DFT results

[GFN1-xTB (tight binding)] monoclinic Al2Ga3As3PSb (space group C2): energy of mixing from Ga3Al2P4Sb and Ga3Al2As4Sb in the Imm2 structure = -7.228 meV/atom
[EAM (force field)] Ti2CoPd (space group P4/mmm), (110) surface, 9.9 Å film: surface energy = 1.59 J/m2
[SevenNet-l3i5 (machine-learned potential)] cubic MgBaGe (110) surface (space group P213), 5.1 Å thin film: surface energy = 0.35 J/m2
[r2SCAN+rVV10] monoclinic Ga2Cr2Se3S3 (space group Cm): volume = 20.8 Å³/atom
[r²SCAN] orthorhombic NiRb2S2 (space group Immm), As_S center, 12.5% As-doped: net spin moment of the cell = 1 μB, largest spin moment on one atom = 0.333 μB
[r²SCAN] monoclinic Mo2Ta6Hf (100) surface (space group C2/m), 9.8 Å thin film: work function = 3.93 eV
[rVV10] orthorhombic Mo3TiSe8 (space group Pmm2), P_Se center (site 3 of 4), 1-in-16 replacement: substitution energy = 1.09 eV
[PBEsol] tetragonal Ni4Sc5Mg (110) surface (space group P4/mmm), 4.5 Å thin film: work function = 3.30 eV
[SevenNet-0 (machine-learned potential)] trigonal CuNiCo2 (space group P3m1): volume = 11.2 Å³/atom
[N12-SX] tetragonal Cu2AgPSe4 (100) surface (space group I-42m), 14.3 Å thin film: computed smallest direct gap = 1.828 eV
[r²SCAN] hexagonal Al3RhCa2 (space group P63/mmc): density of states within about 0.4 eV of the Fermi level = 0.474 states/eV per atom
[optPBE-vdW] orthorhombic GaCsP (space group Immm), V_Cs^{0} center, 30-atom supercell: density of states within about 0.4 eV of the Fermi level = 0.236 states/eV per atom
[PET-MAD-S 1.6 (machine-learned potential)] hexagonal Y2AsSb (space group P63/mmc): lowest optical phonon at the zone centre (negative if imaginary) = 66.66 cm⁻¹
[GAM] InGa3N2Sb2 (space group C2), Zn substituting for In, 1 in 4: density of states within about 0.4 eV of the Fermi level = 0.194 states/eV per atom
[PBEsol] monoclinic CoNb2Si2 (space group C2/m), Fe_Co center, 1-in-6 replacement: substitution energy = 0.29 eV
[HSE12s] CoPdNi2 (space group P4/mmm), (110) surface, 3.6 Å film (remark: doubtful: it includes the strain energy of another functional's geometry): surface energy = 1.10 J/m2
[HSE06+D3(BJ)] monoclinic Ga2SeS (space group Pm): computed band gap = 2.10 eV
[LDA] hexagonal Li2Ba2SbBi (space group P-6m2) (remark: doubtful): mean electronic relative permittivity = 11.52, long-wavelength refractive index (mean over directions) = 3.394
[PBEsol] tetragonal Bi8Ag3Ca4 (space group P-4m2): density of states within about 0.4 eV of the Fermi level = 0.570 states/eV per atom
[PBEsol] Mn2AlB2 (space group P4/mbm), Re substituting for Mn, 1 in 12: substitution energy = 0.75 eV
[PBEsol] Pd5Au (space group C2/m), (100) surface, 11.3 Å film: surface energy = 1.57 J/m2
[PBEsol] rhombohedral CrZr7N8 (space group R-3m), Cr_Zr^{0} center (site 1 of 4), relative to the pure elements, supercell of 48 atoms: formation energy = 3.51 eV
[r²SCAN] orthorhombic Si2CGe (space group Pmc21): lattice constant a = 3.440 Å, lattice constant b = 6.092 Å, lattice constant c = 5.724 Å, density = 3.899 g/cm³, mean distance to the nearest neighbour = 2.036 Å, mean distance from Si to its 2 nearest neighbours = 1.960 Å
[HSEsol] monoclinic Sc4N2Se3 (010) surface (space group C2/m), 3.7 Å thin film: ionization energy = 6.74 eV